- tetragonal BaF (P4/nmm, #129): vdW-DF3-opt2 net moment 0.00 μB/atom
- monoclinic Li2SnO2 (C2/c, #15): r2SCAN+rVV10 net moment 0.00 μB/atom